Calculated properties

Compound & Space group & Case & Theory & Remark & Result \\
\hline
Ca$_{4}$HfPtO$_{8}$ & P2/m & - & PBEsol & - & atomic volume 12.7 Å3/atom \\
GdZnPO (11$\bar{2}$0) surface & R$\bar{3}$m & 9.7 Å thick film & PBEsol & - & net magnetization 1.75 μB/atom \\
Pd$_{5}$SnSe$_{2}$ & I4/mmm & - & r2SCAN & doubtful: it includes the strain energy of another functional's geometry & heat of formation -0.42 eV per atom \\
Rb2PuCl6 & P-3m1 & (10-10) surface, 12.5 Å film & HSE06 & - & E$_{vac}$ − E$_{VBM}$ 7.11 eV \\
BaLa$_{2}$RuO$_{6}$ & R$\bar{3}$ & neutral Ba$_\text{La}$, periodic cell with 40 atoms & HSE06 & doubtful & calculated maximum gap around the Fermi energy 1.441 eV \\
Fe$_{2}$Pd$_{6}$Cu (001) surface & Fmmm & 11.6 Å thick film & PBEsol & - & net magnetization 0.95 μB/atom \\
AgAsSe & Pnma & - & MN15-L & doubtful & n at 589 nm 3.308 \\
VPtSe4 & - & P substituting for Se (site 3 of 4) in a sheet, 6.25% P & PBEsol & doubtful & E$_{vac}$ − E$_{F}$ 4.68 eV \\